## wurtzite Al0.75Sc0.25N doped with Hf (6.25% of cation sites), charge-compensated by cation vacancies (2.08% of cation sites), (0001) film biaxially strained by 0%, one Al32Sc12Hf3N48 SQS, P reversal in 48 f.u., lowest path found, path unconstrained
r2SCAN+rVV10 results
remark: not checked against measurements
ΔE_sw (switching barrier): 57.3 meV per formula unit

## polar orthorhombic Hf0.5Zr0.5O2 with Ti substituting for 12.5% of the cations, (111) film biaxially strained by +2%, one Hf14Zr14Ti4O64 SQS, P reversal in 32 f.u., lowest path found, path unconstrained
r2SCAN results
remark: not checked against measurements
ΔE_sw (switching barrier): 21.9 meV per formula unit

## Pca2₁ ZrO2 with an uncompensated oxygen-vacancy concentration of 3.12% of the O sublattice, film normal (001), 0% biaxial strain, Zr32O62 supercell, collective polarization reversal through Pbcm (No. 57), oxygen crossing the cation planes
HSE06 on r2SCAN+rVV10 geometries results
remark: not checked against measurements
ΔE_sw (switching barrier): 147.9 meV per formula unit

## polar Pca2₁ phase of HfO2 with 6.25 cat.% Y and 6.25 cat.% Ta, (001) thin film, in-plane biaxial strain -2%, one Hf28Y2Ta2O64 quasirandom supercell, homogeneous ferroelectric switching along the Pbcm path in which O²⁻ penetrates the cation planes
LDA results
remark: not checked against measurements
ΔE_sw (switching barrier): 139.4 meV per formula unit
reaction energy of polarization switching, E_final − E_initial, without dopant rearrangement: 0.0 meV per formula unit
spontaneous polarization P_s (half the switched charge along c): 67.4 μC cm⁻²

## wurtzite GaN with Zn on 16.7% of the cation sites and Hf on 16.7% of the cation sites, (0001) film at -2% biaxial strain, one quasi-random Ga32Zn8Hf8N48 cell, uniform polarization reversal through the layered hexagonal structure
HSE06 on r2SCAN+rVV10 geometries results
remark: not checked against measurements
ΔE_sw (switching barrier): 475.5 meV per formula unit

## wurtzite AlN doped with Zr (6.25% of cation sites), charge-compensated by cation vacancies (2.08% of cation sites), (0001) epitaxial film, biaxial strain of -1%, alloy modelled by one Al44Zr3N48 SQS, spatially uniform P reversal passing through hexagonal BN-like layers
PBEsol results
remark: not checked against measurements
ΔE_sw (switching barrier): 360.8 meV per formula unit
reaction energy of polarization switching, E_final − E_initial, without dopant rearrangement: 0.2 meV per formula unit
spontaneous polarization P_s (half the switched charge along c): 129.8 μC cm⁻²

## polar orthorhombic (Pca21) ZrO2 with N on 3.12% of the anion sites and compensating vacancies on 1.56% of the O sites, film normal (111), 0% biaxial strain, Zr32O61N2 supercell, collective polarization reversal through Pbcm (No. 57), oxygen crossing the cation planes
PBEsol results
remark: not checked against measurements
ΔE_sw (switching barrier): 148.7 meV per formula unit
reaction energy of polarization switching, E_final − E_initial, without dopant rearrangement: 16.9 meV per formula unit
spontaneous polarization P_s (half the switched charge along c): 66.2 μC cm⁻²

## Be-doped wurtzite ZnO with Be on 25% of cation sites, (0001) epitaxial film, biaxial strain of +3%, alloy modelled by one Zn36Be12O48 SQS, spatially uniform P reversal passing through hexagonal BN-like layers
PBEsol results
remark: not checked against measurements
ΔE_sw (switching barrier): 157.8 meV per formula unit
reaction energy of polarization switching, E_final − E_initial, without dopant rearrangement: -2.5 meV per formula unit
spontaneous polarization P_s (half the switched charge along c): 81.2 μC cm⁻²

## wurtzite ZnO doped with Ce (2.08% of cation sites), charge-compensated by cation vacancies (2.08% of cation sites), zero pressure, single Zn46CeO48 SQS realization, lowest switching path found with all atoms free to move independently, 48 f.u.
r2SCAN+rVV10 results
remark: not checked against measurements
ΔE_sw (switching barrier): 60.7 meV per formula unit

## Ca-doped wurtzite Zn0.67Mg0.33O with Ca on 8.33% of cation sites, stress-free, one Zn28Mg16Ca4O48 SQS, homogeneous ferroelectric reversal along the path through the layered-hexagonal nonpolar reference
r2SCAN results
remark: not checked against measurements
ΔE_sw (switching barrier): 48.7 meV per formula unit
reaction energy of polarization switching, E_final − E_initial, without dopant rearrangement: 0.1 meV per formula unit
spontaneous polarization P_s (half the switched charge along c): 77.4 μC cm⁻²

## wurtzite Al0.75Sc0.25N with Si on 2.08% of the cation sites and C on 2.08% of the anion sites, zero pressure, single Al35Sc12SiCN47 SQS realization, lowest switching path found with all atoms free to move independently, 48 f.u.
r2SCAN results
remark: not checked against measurements
ΔE_sw (switching barrier): 75.9 meV per formula unit

## hexagonal wurtzite Zn0.67Mg0.33O with 4.17% anion-site Se doping, stress-free, one Zn32Mg16O46Se2 SQS, homogeneous ferroelectric reversal along the path through the layered-hexagonal nonpolar reference
r2SCAN results
remark: not checked against measurements
ΔE_sw (switching barrier): 86.8 meV per formula unit
reaction energy of polarization switching, E_final − E_initial, without dopant rearrangement: 8.6 meV per formula unit
spontaneous polarization P_s (half the switched charge along c): 79.5 μC cm⁻²

## Er-doped polar orthorhombic HfO2 (Pca2₁) with Er on 6.25% of cation sites and charge-compensating vacancies on 1.56% of O sites, biaxially strained (+2%) (001) film, single Hf30Er2O63 SQS, coherent polarization reversal by exchange of the polar and nonpolar spacer layers
r2SCAN+rVV10 results
remark: not checked against measurements; the path passes a structure below both polar states; probably an upper bound
ΔE_sw (switching barrier): 21.4 meV per formula unit

## polar orthorhombic (Pca21) ZrO2 with Y on 6.25% of the cation sites and H on 3.12% of the anion sites, stress-free, one quasi-random Zr30Y2O62H2 cell, lowest unconstrained path found for polarization reversal in 32 formula units
LDA results
remark: not checked against measurements; its saddle is one of uniform reversal
ΔE_sw (switching barrier): 33.6 meV per formula unit

## Sc-doped polar orthorhombic HfO2 (Pca2₁) with Sc on 12.5% of cation sites and charge-compensating vacancies on 3.12% of O sites, (111) film biaxially strained by -2%, one Hf28Sc4O62 SQS, P reversal in 32 f.u., lowest path found, path unconstrained
r2SCAN+rVV10 results
remark: not checked against measurements
ΔE_sw (switching barrier): 30.4 meV per formula unit

## wurtzite AlN:Mg,Zr (12.5 cation% Mg, 12.5 cation% Zr, substituted as whole cation columns along c), mechanically free, Al36Mg6Zr6N48 cell, lowest of the unconstrained pathways found for reversing the polarization of 48 formula units
HSE06 on r2SCAN+rVV10 geometries results
remark: not checked against measurements
ΔE_sw (switching barrier): 68.7 meV per formula unit

## wurtzite ZnO doped with Y (8.33% of cation sites), charge-compensated by cation vacancies (4.17% of cation sites), stress-free, one Zn42Y4O48 SQS, homogeneous ferroelectric reversal along the path through the layered-hexagonal nonpolar reference
HSE06 on r2SCAN+rVV10 geometries results
remark: not checked against measurements
ΔE_sw (switching barrier): 122.6 meV per formula unit

## polar Pca2₁ phase of Hf0.5Zr0.5O2 with 9.38 cat.% Sc and 9.38 cat.% V, zero pressure, single Hf13Zr13Sc3V3O64 SQS realization, uniform (no nucleation or domain walls) switching through the tetragonal phase
HSE06 on r2SCAN+rVV10 geometries results
remark: not checked against measurements
ΔE_sw (switching barrier): 35.3 meV per formula unit

## polar orthorhombic (Pca21) ZrO2 with Sr on 3.12% of the cation sites and Ta on 6.25% of the cation sites, stress-free, one quasi-random Zr29Ta2SrO64 cell, uniform polarization reversal with oxygen crossing the cation planes, through Pbcm
LDA results
remark: not checked against measurements
ΔE_sw (switching barrier): 126.1 meV per formula unit
reaction energy of polarization switching, E_final − E_initial, without dopant rearrangement: 0.4 meV per formula unit
spontaneous polarization P_s (half the switched charge along c): 65.9 μC cm⁻²

## wurtzite AlN with Zn on 16.7% of the cation sites and Hf on 16.7% of the cation sites, (0001) film at -3% biaxial strain, one quasi-random Al32Zn8Hf8N48 cell, uniform polarization reversal through the layered hexagonal structure
LDA results
remark: not checked against measurements
ΔE_sw (switching barrier): 503.8 meV per formula unit
reaction energy of polarization switching, E_final − E_initial, without dopant rearrangement: -7.8 meV per formula unit
spontaneous polarization P_s (half the switched charge along c): 139.2 μC cm⁻²

## polar Pca2₁ phase of Hf0.5Zr0.5O2 with 6.25 cat.% Ge and 6.25 cat.% Ce, zero pressure, single Hf14Zr14Ge2Ce2O64 SQS realization, lowest switching path found with all atoms free to move independently, 32 f.u.
LDA results
remark: not checked against measurements; the path passes a structure below both polar states; its saddle is one of uniform reversal
ΔE_sw (switching barrier): 5.9 meV per formula unit

## Al-doped polar orthorhombic HfO2 (Pca2₁) with Al on 12.5% of cation sites and charge-compensating vacancies on 3.12% of O sites, (111) thin film, in-plane biaxial strain 0%, one Hf28Al4O62 quasirandom supercell, homogeneous ferroelectric switching along the Pbcm path in which O²⁻ penetrates the cation planes
LDA results
remark: not checked against measurements; a more distorted form of the stress-free polar phase is lower
ΔE_sw (switching barrier): 164.8 meV per formula unit
reaction energy of polarization switching, E_final − E_initial, without dopant rearrangement: 14.8 meV per formula unit
spontaneous polarization P_s (half the switched charge along c): 82.0 μC cm⁻²

## polar Pca2₁ phase of HfO2 with 6.25 cat.% La and 6.25 cat.% Nb, (001) film biaxially strained by +2%, one Hf28La2Nb2O64 SQS, P reversal in 32 f.u., lowest path found, path unconstrained
r2SCAN+rVV10 results
remark: not checked against measurements; the path passes a structure below both polar states
ΔE_sw (switching barrier): 8.8 meV per formula unit

## wurtzite Al0.75Sc0.25N with Si on 8.33% of the cation sites and C on 8.33% of the anion sites, zero pressure, single Al32Sc12Si4C4N44 SQS realization, lowest switching path found with all atoms free to move independently, 48 f.u.
r2SCAN+rVV10 results
remark: not checked against measurements
ΔE_sw (switching barrier): 85.4 meV per formula unit

## wurtzite AlN:Mg,Zr (25 cation% Mg, 25 cation% Zr, substituted as whole cation columns along c), free of stress, Al24Mg12Zr12N48 per cell, coherent 180° polarization switching through the hexagonal layered form
HSE06 on r2SCAN+rVV10 geometries results
remark: not checked against measurements
ΔE_sw (switching barrier): 63.0 meV per formula unit

## polar Pca2₁ phase of HfO2 with 3.12 cat.% Ba and 6.25 cat.% Ta, zero pressure, single Hf29Ta2BaO64 SQS realization, uniform (no nucleation or domain walls) switching through the tetragonal phase
HSE06 on r2SCAN+rVV10 geometries results
remark: not checked against measurements
ΔE_sw (switching barrier): 64.0 meV per formula unit

## wurtzite GaN with 8.33% Li and 16.7% Si on the cation sublattice, stress-free, one Ga36Si8Li4N48 SQS, homogeneous ferroelectric reversal along the path through the layered-hexagonal nonpolar reference
r2SCAN results
remark: not checked against measurements
ΔE_sw (switching barrier): 484.8 meV per formula unit
reaction energy of polarization switching, E_final − E_initial, without dopant rearrangement: -1.3 meV per formula unit
spontaneous polarization P_s (half the switched charge along c): 138.5 μC cm⁻²

## Gd-doped polar orthorhombic HfO2 (Pca2₁) with Gd on 6.25% of cation sites and charge-compensating vacancies on 1.56% of O sites, ε = +1% (biaxial), (001) film, Hf30Gd2O63 SQS supercell, uniform P reversal along the tetragonal-mediated path
HSE06 on r2SCAN+rVV10 geometries results
remark: not checked against measurements; the tetragonal structure is no minimum here, so the path may pass by others
ΔE_sw (switching barrier): 70.5 meV per formula unit

## Lu-doped wurtzite GaN with Lu on 33.3% of cation sites, (0001) film biaxially strained by 0%, one Ga32Lu16N48 SQS, P reversal in 48 f.u., lowest path found, path unconstrained
LDA results
remark: not checked against measurements
ΔE_sw (switching barrier): 75.3 meV per formula unit

## Ho-doped polar orthorhombic HfO2 (Pca2₁) with Ho on 6.25% of cation sites and charge-compensating vacancies on 1.56% of O sites, stress-free, one SQS (Hf30Ho2O63), homogeneous switching, polar layers become spacers and spacers become polar
HSE06 on r2SCAN+rVV10 geometries results
remark: not checked against measurements; may be too low, as this method's own top may lie elsewhere; another path to the same state is lower
ΔE_sw (switching barrier): 52.8 meV per formula unit

## wurtzite GaN with 8.33% Zn and 8.33% Ti on the cation sublattice, (0001) epitaxial film, biaxial strain of -2%, alloy modelled by one Ga40Zn4Ti4N48 SQS, spatially uniform P reversal passing through hexagonal BN-like layers
HSE06 on r2SCAN+rVV10 geometries results
remark: not checked against measurements
ΔE_sw (switching barrier): 578.3 meV per formula unit

## polar orthorhombic (Pca21) ZrO2 with Sr on 3.12% of the cation sites and Mo on 3.12% of the cation sites, stress-free, one quasi-random Zr30SrMoO64 cell, lowest unconstrained path found for polarization reversal in 32 formula units
HSE06 on r2SCAN+rVV10 geometries results
remark: not checked against measurements
ΔE_sw (switching barrier): 8.5 meV per formula unit